First-principles data

1. bare W(110), surface W atom (bonded to 10 W, and to N of the adsorbate; 0.1 Å above the adsorbate-free surface's top heavy atom; one of 4 alike) beside the adsorbed product of the step Ti(NMe2)3* → Ti(NMe2)2* + NMe2* (earlier: Ti(NMe2)4 dissociates at its bond to NMe2), coverage 0.88 per nm²: r2SCAN ΔSCF on r2SCAN+rVV10 geometries (remark: its lab check passed, but had no case like this; the product may have lower forms) W 4f7/2 BE (vs. EF, one-point calibration to experiment) 31.22 eV, ΔBE(W 4f7/2) vs. the substrate peak -0.17 eV, initial-state part of BE(W 4f7/2) − BE(substrate W 4f7/2) -0.03 eV, screening component of the substrate-referenced tungsten 4f7/2 binding-energy shift -0.14 eV